First-principles data

When ordered Mg0.5Zn0.5WN2 (P-3m1, No. 164) is calculated with DFT (r2SCAN), the electron effective mass in the ab plane is 1.0 m₀ and the electron effective mass me* along the c direction is 0.38 m₀.